Calculations on O impurity at the Σ9 (221)[1-10] symmetric tilt grain boundary in face-centered cubic Rh (substitutional at the most open Rh site, one solute per 0.87 nm²) with DFT-r2SCAN (remark: this method missed its lab check; the solute relaxes over 1 Å off that site) yield a segregation energy from an interstitial site in bulk Rh (negative if bound) of -0.58 eV.